DFT-HSE06 predicts that spinel magnesium thiochromite (remark: without scattering by spins) has an a-axis lattice thermal conductivity at 300 K (BTE, HSE06) of 22.65 W/mK, a b-axis lattice thermal conductivity at 300 K (HSE06, phonon BTE) of 22.65 W/mK, a c-axis κl at T = 300 K obtained by solving the BTE at the HSE06 level of 22.65 W/mK, an average lattice thermal conductivity without isotope scattering at 300 K from the Boltzmann transport equation using HSE06 of 23.12 W/mK and a lattice thermal conductivity (LTC) along the highest-LTC direction, HSE06-BTE, 300 K of 22.65 W/mK.